DFT results

We ran GGA-PBEsol on the lithium gold phosphide LiAuP2 (C2/m) and found that its G_VRH is 26.69 GPa, its Young's modulus E in the Hill approximation is 67.01 GPa, its Poisson's ratio from the Hill-averaged bulk and shear moduli is 0.255, its v_L (polycrystal) is 3.675 km/s, its transverse elastic wave velocity in the polycrystal is 2.107 km/s and its elastic-constant Debye temperature T_D is 264.2 K.

When SrMgTi2SnO8 (Cm) is calculated with rigid-ion Morse (force field), the G_VRH is 33.52 GPa, the Young's modulus E in the Hill approximation is 85.77 GPa, the Poisson's ratio from the Hill-averaged bulk and shear moduli is 0.279, the v_L (polycrystal) is 5.029 km/s, the transverse elastic wave velocity in the polycrystal is 2.782 km/s and the elastic-constant Debye temperature T_D is 388.5 K.

When GeS2O8 (C2/m) is calculated with rVV10, the G_VRH is 11.65 GPa, the Young's modulus E in the Hill approximation is 30.03 GPa and the Poisson's ratio from the Hill-averaged bulk and shear moduli is 0.289.

We ran PET-MAD-S 1.6 (machine-learned potential) on TaNb5Mo4Rh2 (I4/mmm) and found that its G_VRH is 76.43 GPa, its Young's modulus E in the Hill approximation is 201.1 GPa, its highest Gamma-point phonon wavenumber of the calculated cell is 251.2 cm^-1, its excess enthalpy over a mechanical mixture of P4/mmm Ta3Mo2Rh and P4/mmm Nb3Mo2Rh is -6.621 meV per atom, its Poisson's ratio from the Hill-averaged bulk and shear moduli is 0.316 and its v_L (polycrystal) is 5.233 km/s.

We ran PET-OMAD-S (machine-learned potential) on the titanium palladium silicide TiPdSi (Pnma) and found that its G_VRH is 83.84 GPa, its Young's modulus E in the Hill approximation is 215.3 GPa, its Poisson's ratio from the Hill-averaged bulk and shear moduli is 0.284, its v_L (polycrystal) is 6.310 km/s, its transverse elastic wave velocity in the polycrystal is 3.466 km/s and its elastic-constant Debye temperature T_D is 472.1 K.

We ran PET-MAD-S 1.6 (machine-learned potential) on intermetallic Hf6W3Pd2Au (Cmmm) and found that its G_VRH is 53.24 GPa, its Young's modulus E in the Hill approximation is 142.2 GPa, its highest Gamma-point phonon wavenumber of the calculated cell is 172.7 cm^-1, its excess enthalpy over a mechanical mixture of P4/mmm Hf2WPd and P4/mmm Hf2WAu is 1.318 meV per atom, its Poisson's ratio from the Hill-averaged bulk and shear moduli is 0.336 and its v_L (polycrystal) is 3.746 km/s.

When intermetallic Lu2Ga (I4/mmm) is calculated with MACE-MPA-0 (machine-learned potential), the G_VRH is 31.81 GPa, the Young's modulus E in the Hill approximation is 80.39 GPa, the elastic constant C11 is 94.86 GPa, the elastic constant C12 is 24.18 GPa, the elastic constant C13 is 48.02 GPa and the elastic constant C33 is 80.97 GPa.

We ran PET-OMAD-S (machine-learned potential) on intermetallic IrPt (P4/nmm) and found that its G_VRH is 132.2 GPa, its Young's modulus E in the Hill approximation is 346.4 GPa, its elastic constant C11 is 533.9 GPa, its elastic constant C12 is 170.6 GPa, its elastic constant C13 is 227.8 GPa and its elastic constant C33 is 427.9 GPa.

When Ga3AlN2P2 (Cmm2) is calculated with PET-OMAD-S (machine-learned potential), the G_VRH is 61.87 GPa, the Young's modulus E in the Hill approximation is 157.7 GPa, the Poisson's ratio from the Hill-averaged bulk and shear moduli is 0.275, the H_V (empirical estimate) is 9.343 GPa, the v_L (polycrystal) is 6.688 km/s and the transverse elastic wave velocity in the polycrystal is 3.728 km/s.

We ran PET-OMat-S (machine-learned potential) on intermetallic V2Co (I4/mcm) and found that its G_VRH is 65.95 GPa, its Young's modulus E in the Hill approximation is 178.5 GPa, its elastic constant C11 is 275.6 GPa, its elastic constant C12 is 182.8 GPa, its elastic constant C13 is 136.3 GPa and its elastic constant C33 is 368.5 GPa.

When HfZrPt2S6Se2 (Cm) is calculated with PET-OMAD-S+D3(BJ) (machine-learned potential), the G_VRH is 35.83 GPa, the Young's modulus E in the Hill approximation is 88.71 GPa, the highest Gamma-point phonon wavenumber of the calculated cell is 333.5 cm^-1, the excess enthalpy over a mechanical mixture of P3m1 ZrPtS3Se and P3m1 HfPtS3Se is 0.071 meV per atom and the Poisson's ratio from the Hill-averaged bulk and shear moduli is 0.238.

We ran MACE-MPA-0 (machine-learned potential) on K6B2As3P (P1) and found that its G_VRH is 7.93 GPa, its Young's modulus E in the Hill approximation is 20.83 GPa, its highest Gamma-point phonon wavenumber of the calculated cell is 1035 cm^-1, its excess enthalpy over a mechanical mixture of C2/c K3BP2 and C2/c K3BAs2 is -1.553 meV per atom, its Poisson's ratio from the Hill-averaged bulk and shear moduli is 0.313 and its v_L (polycrystal) is 3.545 km/s.

We ran Stillinger-Weber (force field) on CdHg2ZnTe3S (Cm) and found that its G_VRH is 19.21 GPa, its Young's modulus E in the Hill approximation is 51.06 GPa, its highest Gamma-point phonon wavenumber of the calculated cell is 331.1 cm^-1, its excess enthalpy over a mechanical mixture of Cm CdHg2ZnTe4 and Cm CdHg2ZnS4 is 19.52 meV per atom, its Poisson's ratio from the Hill-averaged bulk and shear moduli is 0.329 and its v_L (polycrystal) is 3.313 km/s.

When VCoSi (F-43m) is calculated with PET-OMat-S (machine-learned potential), the G_VRH is 95.86 GPa, the Young's modulus E in the Hill approximation is 246.2 GPa, the elastic constant C11 is 315.4 GPa, the elastic constant C12 is 127.7 GPa, the elastic constant C44 is 97.22 GPa and the Poisson's ratio from the Hill-averaged bulk and shear moduli is 0.284.

When the scandium indium sulfide ScInS2 (R3m) is calculated with GGA-PBEsol, the G_VRH is 29.67 GPa, the Young's modulus E in the Hill approximation is 75.02 GPa, the elastic constant C11 is 92.91 GPa, the elastic constant C12 is 29.04 GPa, the elastic constant C13 is 29.25 GPa and the elastic constant C33 is 118.8 GPa.

When BaSr2LaO4 (Cm) is calculated with MACE-MPA-0 (machine-learned potential), the G_VRH is 41.14 GPa, the Young's modulus E in the Hill approximation is 102.6 GPa, the highest Gamma-point phonon wavenumber of the calculated cell is 307.4 cm^-1, the excess enthalpy over a mechanical mixture of C2/m Ba3LaO4 and C2/m Sr3LaO4 is 5.772 meV per atom, the Poisson's ratio from the Hill-averaged bulk and shear moduli is 0.247 and the v_L (polycrystal) is 4.681 km/s.

We ran PET-OMAD-S (machine-learned potential) on SrCa3N2Br2 (Pm) and found that its G_VRH is 35.70 GPa, its Young's modulus E in the Hill approximation is 88.13 GPa, its highest Gamma-point phonon wavenumber of the calculated cell is 435.5 cm^-1, its excess enthalpy over a mechanical mixture of R-3m Sr2NBr and R-3m Ca2NBr is 11.35 meV per atom, its Poisson's ratio from the Hill-averaged bulk and shear moduli is 0.234 and its v_L (polycrystal) is 5.105 km/s.

We ran SG4 on Zr4Te3Se (C2) and found that its G_VRH is 60.86 GPa, its Young's modulus E in the Hill approximation is 155.0 GPa, its Poisson's ratio from the Hill-averaged bulk and shear moduli is 0.273, its v_L (polycrystal) is 5.044 km/s, its transverse elastic wave velocity in the polycrystal is 2.817 km/s and its elastic-constant Debye temperature T_D is 331.4 K.

When AuCuGa2Te2Se2 (C2) is calculated with PET-MAD-S 1.6+D3(BJ) (machine-learned potential), the G_VRH is 19.34 GPa, the Young's modulus E in the Hill approximation is 52.38 GPa, the highest Gamma-point phonon wavenumber of the calculated cell is 239.1 cm^-1, the excess enthalpy over a mechanical mixture of I-42m AuCuGa2Te4 and I-42m AuCuGa2Se4 is 6.897 meV per atom, the Poisson's ratio from the Hill-averaged bulk and shear moduli is 0.354 and the v_L (polycrystal) is 3.585 km/s.

When Ca3S2Se (P-3m1) is calculated with PET-MAD-S 1.6 (machine-learned potential), the G_VRH is 38.85 GPa, the Young's modulus E in the Hill approximation is 94.81 GPa, the elastic constant C11 is 105.7 GPa, the elastic constant C12 is 28.51 GPa, the elastic constant C13 is 35.11 GPa and the elastic constant C33 is 99.46 GPa.

We ran PET-OMAD-S (machine-learned potential) on Cs2Al2As2S (C2/m) and found that its G_VRH is 18.16 GPa, its Young's modulus E in the Hill approximation is 44.23 GPa, its Poisson's ratio from the Hill-averaged bulk and shear moduli is 0.217, its v_L (polycrystal) is 3.482 km/s, its transverse elastic wave velocity in the polycrystal is 2.092 km/s and its elastic-constant Debye temperature T_D is 225.1 K.

When MgCdZnSe3 (Cm) is calculated with PET-OMAD-S (machine-learned potential), the G_VRH is 17.20 GPa, the Young's modulus E in the Hill approximation is 46.49 GPa, the Poisson's ratio from the Hill-averaged bulk and shear moduli is 0.352, the v_L (polycrystal) is 3.968 km/s, the transverse elastic wave velocity in the polycrystal is 1.898 km/s and the elastic-constant Debye temperature T_D is 216.1 K.

When LaYCN2O2 (P3m1) is calculated with DFT-LDA, the G_VRH is 21.63 GPa, the Young's modulus E in the Hill approximation is 61.36 GPa, the elastic constant C11 is 180.8 GPa, the elastic constant C12 is 96.27 GPa and the elastic constant C13 is 90.33 GPa.

When Y2CS (R3m) is calculated with PET-OMAD-S (machine-learned potential), the G_VRH is 64.41 GPa, the Young's modulus E in the Hill approximation is 159.8 GPa, the elastic constant C11 is 186.9 GPa, the elastic constant C12 is 58.56 GPa, the elastic constant C13 is 51.52 GPa and the elastic constant C33 is 227.9 GPa.